Calculations on a (010) slab of Cu₂GeTeS₂ (space group Imm2) with r2SCAN (remark: on (010), next to Cu, Ge and S) yield an energy of H2's fragments side by side in r2SCAN of 0.37 eV.
Calculations on Pr4Al3Si (space group Pmm2) with r2SCAN yield a volume of 27.7 Å³/atom.
With r²SCAN+rVV10, we obtain for CdZn₄Se₅ (cadmium zinc selenide) (space group I4̄) a density of 5.43 g/cm³, an energy above competing phases of 4 meV/atom and a cohesive energy of 2.95 eV/atom.
Calculations on Ni2Si (space group I4/mmm) with r2SCAN yield a bulk modulus of 186 GPa. Experiment gives Ni2Si (orthorhombic Pbnm, Pnma) a bulk modulus of 147 GPa (x-ray diffraction).
Calculations on titanium monosilicide (space group P6₃/mmc) with r2SCAN yield a formation energy of -0.44 eV/atom. Experimentally, TiSi (Pnma) has a formation enthalpy of -39.2 kcal/mol, or -0.85 eV/atom (298 K).
Calculations on RuSb (ruthenium antimonide) (space group Pnma) with r²SCAN+rVV10 yield a formation energy of -0.16 eV/atom.
Calculations on Nb₄AlSb₂ (niobium aluminum antimonide) (space group I4/mcm) with r2SCAN yield a mean energy of a set of vacancies of 2.59 eV.
Calculations on Zn₇Be₈PdS₁₆ (zinc beryllium palladium sulfide) (space group P1) with r2SCAN (remark: the magnetic order is undecided) yield a net magnetic moment of 0.06 μB/atom.
With r2SCAN, we obtain for a (110) slab of Nb₅Ga₂Sb (niobium gallium antimonide) (space group I4/mcm) a surface energy of 2.23 J/m2.
With the study of adsorption in HSE06 (starting from r²SCAN's structures), we obtain for a (110) slab of intermetallic SrIr₂Zn₉ (space group I4₁/amd) an adsorption energy of OH by HSE06 of -1.05 eV, an adsorption energy of Cl by HSE06 of -1.89 eV and an adsorption energy of Cl less that of OH by HSE06 of -0.842 eV.
With G0W0 from r²SCAN (with r²SCAN's spin-orbit coupling added), we obtain for CuAu-ordered Ga2AsP (space group P-4m2) a computed least direct gap by G0W0 with spin-orbit coupling of 2.02 eV and a computed excess of the least direct gap over the band gap by G0W0 with spin-orbit coupling of 0.05 eV.
With r2SCAN, we obtain for a (301) slab of intermetallic Co₄Pd₅ (space group I4/mmm) a work function of 4.80 eV.
Calculations on Y₂Pd₄P₃ (yttrium palladium phosphide) (space group I4̄m2) with r2SCAN yield a shear modulus of 35 GPa and a Young's modulus of 97 GPa.
Calculations on ZnMnF₆ (zinc manganese fluoride) (space group R3̄) with r²SCAN+U yield a shear modulus of 34 GPa and a Young's modulus of 78 GPa.
With the study of doping limits (r²SCAN, against HSE06's band edges), we obtain for Cu₃ScSe₃ (copper scandium selenide) (space group R3̄) a n-type doping limit below the conduction-band bottom of 1.30 eV and a p-type doping limit above the valence-band top of -0.31 eV.
With r2SCAN, we obtain for Ag₂Ti₄O₉ (silver titanium oxide) (space group C2/m) an electronic permittivity of 5.36, a lowest optical vibration at Γ of 37 cm⁻¹, a highest vibration at Γ, with the longitudinal shift of 1001 cm⁻¹ and a mean frequency of the polar vibrations of 174 cm⁻¹.
With r2SCAN, we obtain for intermetallic Sc₄Mg₃Fe (space group P4/mmm) a density of 2.95 g/cm³, an energy above competing phases of 37 meV/atom, a cohesive energy of 3.26 eV/atom and a states at Fermi level of 0.76 per eV per atom.
Calculations on TlZn₃GaO₆ (thallium zinc gallium oxide) (space group R3m) with HSE06 yield a computed band gap of 2.03 eV.
Calculations on La3Co2Sn7 (space group Cmmm) with PBEsol yield a formation energy of -0.62 eV/atom.
Calculations on Ag₁₆In₈Al₈PoSe₃₁ (space group P1) with HSEsol yield a formation energy of -0.62 eV/atom.
Calculations on a (101) slab of intermetallic Ca₃CuAg (space group P2₁/m) with r2SCAN yield a surface energy of 0.59 J/m2.
With r²SCANh, we obtain for Ag₈Hg₃Ge₄OsTe₈S₈ (space group P1) a computed band gap of 0.00 eV.
Calculations on RbCrF₆ (rubidium chromium fluoride) (space group R3̄) with r²SCAN+rVV10 yield a volume of 14.2 Å³/atom.
With HSE06, we obtain for zircon-type terbium vanadate (remark: 4f levels left out) a computed least direct gap of 4.49 eV.